Relaxed structures from a DFT study of SiHCl2 adsorbed on Ru/Si-terminated CsCl-type RuSi(110) precovered with 12.3 F per nm²

They can include metastable forms and reference structures, such as a clean host or a free molecule. Learned potentials proposed many of the starting structures, and made any amorphous part.

A slab (Cl2F12HRu32Si33), relaxed in rev-vdW-DF2 with the first 32 atoms held:
80
Lattice="10.1525 0 0 -3.3842 9.5719 0 0 0 22.5" pbc="T T F"
Ru 0.846 1.196 6
Si 3.384 1.196 6
Ru 5.922 1.196 6
Si 8.46 1.196 6
Si 0 3.59 6
Ru 2.538 3.59 6
Si 5.076 3.59 6
Ru 7.614 3.59 6
Ru -0.846 5.982 6
Si 1.692 5.982 6
Ru 4.23 5.982 6
Si 6.768 5.982 6
Si -1.692 8.375 6
Ru 0.846 8.375 6
Si 3.384 8.375 6
Ru 5.922 8.375 6
Si 0 0 8.072
Ru 2.538 0 8.072
Si 5.076 0 8.072
Ru 7.614 0 8.072
Ru -0.846 2.393 8.072
Si 1.692 2.393 8.072
Ru 4.23 2.393 8.072
Si 6.768 2.393 8.072
Si -1.692 4.786 8.072
Ru 0.846 4.786 8.072
Si 3.384 4.786 8.072
Ru 5.922 4.786 8.072
Ru -2.538 7.179 8.072
Si 0 7.179 8.072
Ru 2.538 7.179 8.072
Si 5.076 7.179 8.072
Ru 5.927 1.174 10.004
Ru 0.805 1.259 10.027
Ru 7.673 3.553 10.016
Ru 5.903 8.389 10.004
Ru 2.502 3.639 10.093
Ru -0.804 5.937 10.128
Ru 4.211 6.012 10.067
Si 6.775 5.99 10.13
Ru 0.869 8.363 10.077
Si 3.423 1.177 10.151
Si 8.448 1.189 10.154
Si -0.005 3.612 10.165
Si 5.074 3.592 10.181
Si -1.671 8.372 10.187
Si 3.363 8.361 10.179
Si 1.665 5.958 10.416
Ru 2.392 0.106 12.034
Si 1.798 2.396 12.037
Ru 4.329 2.355 12.043
Ru 6.074 4.698 11.982
Ru 7.529 7.237 12.015
Ru 7.595 0.01 12.103
Ru 9.31 2.358 12.242
Ru 2.535 7.179 12.198
Si 5.038 7.178 12.181
Si 1.665 9.551 12.274
Si -1.674 4.822 12.427
Ru 0.867 4.715 12.619
Si 10.087 0.024 12.66
Si 6.869 2.415 12.697
F 5.704 6.908 13.701
F -0.97 7.521 13.677
F 4.665 0.389 13.842
H 9.059 2.017 13.854
F 3.953 3.791 13.921
F 8.006 5.073 14.018
Si 0.22 6.449 14.134
F 4.115 9.454 14.079
Si 2.669 4.796 14.158
F 3.482 6.207 14.217
F 6.817 9.265 14.243
F 6.581 2.532 14.288
Si 0.254 3.077 14.317
F 1.404 7.554 14.356
Cl 1.831 1.806 14.959
F -0.193 6.177 15.641
F 2.358 4.635 15.719
Cl -0.737 3.33 16.077

A slab (Cl2F12HRu32Si33), relaxed in rev-vdW-DF2 with the first 32 atoms held:
80
Lattice="10.1525 0 0 -3.3842 9.5719 0 0 0 22.5" pbc="T T F"
Ru 0.846 1.196 6
Si 3.384 1.196 6
Ru 5.922 1.196 6
Si 8.46 1.196 6
Si 0 3.59 6
Ru 2.538 3.59 6
Si 5.076 3.59 6
Ru 7.614 3.59 6
Ru -0.846 5.982 6
Si 1.692 5.982 6
Ru 4.23 5.982 6
Si 6.768 5.982 6
Si -1.692 8.375 6
Ru 0.846 8.375 6
Si 3.384 8.375 6
Ru 5.922 8.375 6
Si 0 0 8.072
Ru 2.538 0 8.072
Si 5.076 0 8.072
Ru 7.614 0 8.072
Ru -0.846 2.393 8.072
Si 1.692 2.393 8.072
Ru 4.23 2.393 8.072
Si 6.768 2.393 8.072
Si -1.692 4.786 8.072
Ru 0.846 4.786 8.072
Si 3.384 4.786 8.072
Ru 5.922 4.786 8.072
Ru -2.538 7.179 8.072
Si 0 7.179 8.072
Ru 2.538 7.179 8.072
Si 5.076 7.179 8.072
Ru 0.824 1.237 9.975
Ru -0.825 6.014 10.02
Ru 4.229 5.954 9.997
Ru 5.929 8.371 9.977
Si 3.363 1.173 10.091
Ru 7.641 3.532 10.106
Ru 2.481 3.587 10.133
Si 6.764 5.967 10.134
Si 3.438 8.304 10.129
Si -1.756 8.39 10.129
Si 8.521 1.119 10.168
Ru 5.939 1.212 10.174
Si 1.675 5.897 10.211
Ru 0.903 8.379 10.16
Si -0.06 3.612 10.318
Si 4.959 3.589 10.294
Ru 2.358 0.095 11.962
Ru 5.888 4.929 12.004
Ru 7.567 7.178 12.008
Ru 4.114 2.195 12.069
Si 7.103 2.231 12.139
Ru 2.554 7.001 12.122
Ru 4.354 9.368 12.144
Si 1.943 9.315 12.171
Ru -0.7 2.081 12.28
Si 1.654 2.593 12.285
Ru 0.543 4.888 12.261
Si -0.095 7.258 12.311
Si 4.961 7.057 12.697
Si 6.824 9.373 12.741
F 6.016 2.474 13.396
F 4.722 0.352 13.591
F 2.583 2.599 13.708
F 7.303 4.465 13.723
Si -1.314 5.098 13.824
F 0.155 7.76 13.873
F -1.994 6.587 14.146
Si 2.843 5.785 14.176
F 4.02 4.674 14.284
F 5.333 6.938 14.29
F -3.018 9.061 14.31
F 1.522 4.83 14.419
Si 8.864 1.92 14.644
Cl 7.606 0.083 14.663
H 7.819 2.731 15.306
F -0.894 4.713 15.316
F 2.862 6.631 15.524
Cl 0.166 1.758 16.086

A slab (Cl2F12HRu32Si33), relaxed in rev-vdW-DF2 with the first 32 atoms held:
80
Lattice="10.1525 0 0 -3.3842 9.5719 0 0 0 22.5" pbc="T T F"
Ru 0.846 1.196 6
Si 3.384 1.196 6
Ru 5.922 1.196 6
Si 8.46 1.196 6
Si 0 3.59 6
Ru 2.538 3.59 6
Si 5.076 3.59 6
Ru 7.614 3.59 6
Ru -0.846 5.982 6
Si 1.692 5.982 6
Ru 4.23 5.982 6
Si 6.768 5.982 6
Si -1.692 8.375 6
Ru 0.846 8.375 6
Si 3.384 8.375 6
Ru 5.922 8.375 6
Si 0 0 8.072
Ru 2.538 0 8.072
Si 5.076 0 8.072
Ru 7.614 0 8.072
Ru -0.846 2.393 8.072
Si 1.692 2.393 8.072
Ru 4.23 2.393 8.072
Si 6.768 2.393 8.072
Si -1.692 4.786 8.072
Ru 0.846 4.786 8.072
Si 3.384 4.786 8.072
Ru 5.922 4.786 8.072
Ru -2.538 7.179 8.072
Si 0 7.179 8.072
Ru 2.538 7.179 8.072
Si 5.076 7.179 8.072
Ru 7.593 3.573 10.047
Ru -0.859 5.99 10
Ru 4.214 5.953 9.995
Ru 0.907 8.365 9.978
Ru 5.922 8.39 9.985
Ru 0.83 1.193 10.144
Ru 5.997 1.184 10.073
Ru 2.464 3.526 10.137
Si 3.419 1.106 10.175
Si 8.466 1.149 10.185
Si 4.984 3.565 10.175
Si 1.668 5.93 10.232
Si 6.766 5.955 10.185
Si -1.684 8.353 10.153
Si 3.392 8.351 10.16
Si -0.112 3.657 10.255
Ru 4.292 2.248 12.037
Ru 5.808 4.786 11.982
Ru 7.466 7.267 12.007
Ru -0.679 9.353 12.035
Ru 2.54 7.092 12.123
Si 6.796 2.341 12.229
Ru 9.243 2.296 12.225
Si 1.434 2.666 12.184
Ru 0.519 4.958 12.224
Ru 4.296 9.456 12.17
Si 0.092 0.08 12.367
Si 4.979 7.098 12.562
Si 1.77 9.356 12.642
Si 0.196 7.289 12.866
F 2.45 2.392 13.48
F 5.965 2.317 13.714
Si -1.389 5.059 13.736
F 7.198 4.479 13.765
F 4.049 4.618 13.938
F -2.535 9.497 13.855
F -2.054 6.588 14.041
Si 2.873 5.77 14.084
F 4.97 0.065 14.237
F 5.379 6.912 14.152
F 1.596 4.758 14.352
F 0.231 7.364 14.495
Si 8.898 1.966 14.626
Cl 4.542 9.571 14.655
F -0.92 4.716 15.226
H 7.826 2.659 15.375
F 3.071 6.408 15.526
Cl 0.3 1.854 15.966

A slab (Cl2F12HRu32Si33), relaxed in rev-vdW-DF2 with the first 32 atoms held:
80
Lattice="10.1525 0 0 -3.3842 9.5719 0 0 0 22.5" pbc="T T F"
Ru 0.846 1.196 6
Si 3.384 1.196 6
Ru 5.922 1.196 6
Si 8.46 1.196 6
Si 0 3.59 6
Ru 2.538 3.59 6
Si 5.076 3.59 6
Ru 7.614 3.59 6
Ru -0.846 5.982 6
Si 1.692 5.982 6
Ru 4.23 5.982 6
Si 6.768 5.982 6
Si -1.692 8.375 6
Ru 0.846 8.375 6
Si 3.384 8.375 6
Ru 5.922 8.375 6
Si 0 0 8.072
Ru 2.538 0 8.072
Si 5.076 0 8.072
Ru 7.614 0 8.072
Ru -0.846 2.393 8.072
Si 1.692 2.393 8.072
Ru 4.23 2.393 8.072
Si 6.768 2.393 8.072
Si -1.692 4.786 8.072
Ru 0.846 4.786 8.072
Si 3.384 4.786 8.072
Ru 5.922 4.786 8.072
Ru -2.538 7.179 8.072
Si 0 7.179 8.072
Ru 2.538 7.179 8.072
Si 5.076 7.179 8.072
Ru 0.842 1.21 9.989
Ru 5.916 1.209 10.005
Ru 2.588 3.553 10.023
Ru 7.628 3.592 10.015
Ru 0.843 8.378 10.022
Ru 5.93 8.373 10.034
Ru -0.87 5.965 10.053
Ru 4.175 5.968 10.096
Si -1.661 8.363 10.149
Si 3.437 8.362 10.142
Si 3.369 1.156 10.197
Si 8.428 1.163 10.196
Si -0.012 3.543 10.163
Si 5.104 3.545 10.179
Si 1.618 5.933 10.195
Si 6.719 6.004 10.267
Ru 2.213 7.286 12.04
Ru 2.332 0.051 12.054
Ru 9.294 2.305 12.072
Ru 0.95 4.608 12.076
Ru 6.043 4.62 12.087
Ru 7.591 7.196 12.145
Ru 4.129 9.477 12.076
Ru 4.237 2.32 12.216
Si 3.513 4.785 12.232
Si 1.679 2.31 12.415
Si -1.604 4.742 12.356
Si 6.715 2.252 12.598
Si 6.586 9.429 12.611
Si 1.413 9.509 12.918
F 3.438 5.6 13.683
Si 0.853 6.724 13.932
F -0.764 7 13.881
F -1.598 4.567 13.991
F 0.164 9.275 14.049
F 2.683 9.496 14.027
Si 6.281 6.86 14.094
F 9.907 0.174 14.226
F 7.116 2.317 14.183
F 4.854 7.615 14.208
F 0.872 5.108 14.298
F 5.891 5.271 14.332
Si 3.915 2.63 14.637
Cl 1.744 2.271 14.895
H 3.991 3.995 15.195
F 1.355 7.283 15.334
F 7.041 7.191 15.453
Cl 4.696 1.506 16.17

A slab (Cl2F12HRu32Si33), relaxed in rev-vdW-DF2 with the first 32 atoms held:
80
Lattice="10.1525 0 0 -3.3842 9.5719 0 0 0 22.5" pbc="T T F"
Ru 0.846 1.196 6
Si 3.384 1.196 6
Ru 5.922 1.196 6
Si 8.46 1.196 6
Si 0 3.59 6
Ru 2.538 3.59 6
Si 5.076 3.59 6
Ru 7.614 3.59 6
Ru -0.846 5.982 6
Si 1.692 5.982 6
Ru 4.23 5.982 6
Si 6.768 5.982 6
Si -1.692 8.375 6
Ru 0.846 8.375 6
Si 3.384 8.375 6
Ru 5.922 8.375 6
Si 0 0 8.072
Ru 2.538 0 8.072
Si 5.076 0 8.072
Ru 7.614 0 8.072
Ru -0.846 2.393 8.072
Si 1.692 2.393 8.072
Ru 4.23 2.393 8.072
Si 6.768 2.393 8.072
Si -1.692 4.786 8.072
Ru 0.846 4.786 8.072
Si 3.384 4.786 8.072
Ru 5.922 4.786 8.072
Ru -2.538 7.179 8.072
Si 0 7.179 8.072
Ru 2.538 7.179 8.072
Si 5.076 7.179 8.072
Ru 5.974 1.206 10.034
Ru 0.852 1.252 10.014
Ru 4.212 5.977 10.016
Ru 5.918 8.394 9.966
Ru 2.475 3.638 10.127
Ru 7.699 3.578 10.132
Ru -0.818 5.962 10.092
Si 6.716 6.005 10.14
Ru 0.894 8.383 10.05
Si 3.404 1.148 10.155
Si 8.505 1.18 10.152
Si 0.004 3.613 10.195
Si 4.995 3.59 10.181
Si 3.406 8.336 10.167
Si -1.703 8.362 10.192
Si 1.652 5.956 10.384
Ru 2.413 0.015 12.043
Ru 4.262 2.313 12.037
Ru 5.891 4.753 11.991
Ru 7.433 7.265 12.024
Si 1.767 2.332 12.084
Ru 4.3 9.543 12.084
Ru -0.731 2.31 12.232
Si 8.402 4.86 12.215
Ru 2.556 7.189 12.16
Si 1.75 9.507 12.229
Si 6.877 2.308 12.438
Si 5.047 7.119 12.485
Ru 0.688 4.906 12.615
Si 0.002 0.012 12.818
F 7.587 4.639 13.686
F 0.028 8.18 13.697
F 4.87 0.514 13.765
F 3.868 4.503 13.814
H 9.044 2.157 13.86
F 6.501 2.447 14.016
Si -0.253 6.593 14.046
F 5.26 6.868 14.086
F 4.196 9.494 14.057
Si 2.438 5.214 14.209
F -1.874 6.873 14.191
Si 0.193 3.27 14.309
F 2.766 6.836 14.381
F -3.273 9.344 14.41
Cl 1.767 2.087 15.07
F 0.184 6.564 15.578
F 2.328 4.856 15.757
Cl -0.873 3.679 16.008

A slab (F12Ru32Si32), relaxed in rev-vdW-DF2 with the first 32 atoms held:
76
Lattice="10.1525 0 0 -3.3842 9.5719 0 0 0 22.5" pbc="T T F"
Ru 0.846 1.196 6
Si 3.384 1.196 6
Ru 5.922 1.196 6
Si 8.46 1.196 6
Si 0 3.59 6
Ru 2.538 3.59 6
Si 5.076 3.59 6
Ru 7.614 3.59 6
Ru -0.846 5.982 6
Si 1.692 5.982 6
Ru 4.23 5.982 6
Si 6.768 5.982 6
Si -1.692 8.375 6
Ru 0.846 8.375 6
Si 3.384 8.375 6
Ru 5.922 8.375 6
Si 0 0 8.072
Ru 2.538 0 8.072
Si 5.076 0 8.072
Ru 7.614 0 8.072
Ru -0.846 2.393 8.072
Si 1.692 2.393 8.072
Ru 4.23 2.393 8.072
Si 6.768 2.393 8.072
Si -1.692 4.786 8.072
Ru 0.846 4.786 8.072
Si 3.384 4.786 8.072
Ru 5.922 4.786 8.072
Ru -2.538 7.179 8.072
Si 0 7.179 8.072
Ru 2.538 7.179 8.072
Si 5.076 7.179 8.072
Ru 0.828 1.224 10.012
Ru 5.938 1.157 10.022
Ru 2.521 3.582 10.048
Ru 7.611 3.566 9.972
Ru 5.896 8.406 9.975
Ru -0.843 5.954 10.089
Ru 4.229 5.989 10.074
Ru 0.852 8.378 10.059
Si 3.426 1.194 10.16
Si 8.471 1.226 10.192
Si -0.017 3.613 10.161
Si 5.087 3.615 10.211
Si 6.774 6.031 10.153
Si -1.69 8.383 10.236
Si 3.403 8.378 10.191
Si 1.681 5.947 10.351
Ru 6.203 4.676 12.017
Ru 2.402 0.164 12.056
Si 1.644 2.431 12.077
Ru 4.349 2.368 12.068
Ru 9.271 2.477 12.109
Ru 2.539 7.2 12.124
Ru 7.393 7.339 12.078
Si 5.092 0.005 12.248
Ru 4.283 9.553 12.151
Ru 0.917 4.797 12.347
Si 4.998 6.952 12.356
Si -1.487 4.923 12.517
Si 6.835 2.304 12.706
Si -0.01 0.135 12.762
F -0.61 7.592 13.742
F 4.633 0.224 13.829
F 3.8 3.584 13.887
F 4.812 6.377 13.887
F 8.108 5.25 14.051
Si 0.494 6.405 14.064
F 4.192 9.312 14.099
F 6.702 2.442 14.312
Si 2.25 4.097 14.262
F 1.83 7.352 14.291
F 0.141 0.247 14.367
F 1.665 2.802 15.005
F 2.637 5.097 15.439
F 0.089 5.984 15.54
